Simulation summary

Crystal; Symmetry; Theory; E_f [eV atom⁻¹]
Pd2Cu5; C2/c; r2SCAN+rVV10; -0.1